When a Ga atom (with a share of the trapped electrons; neighbours O at 1.86, 1.95 and 1.98 Å; nearest metal Ga at 2.45 Å; 1.48 Å from the defect) at an O vacancy (charge 0; the missing O was bonded to 1 In and 2 Ga; nearest metals Ga at 1.4 Å, Ga at 1.5 Å, In at 2.3 Å, In at 3.3 Å and In at 3.7 Å) in amorphous InGaZnO4 (cooled at 270 K/ps) is calculated with r²SCAN (remark: not checked against measurements; a learned potential made the glass; includes a lasting rearrangement of the glass; with the core hole its sign may differ), the initial-state chemical shift of the Ga 1s binding energy from its mean in the defect-free film is 0.49 eV and the Ga 1s binding energy shift without final-state effects, relative to the same atom in the absence of the defect is 0.78 eV.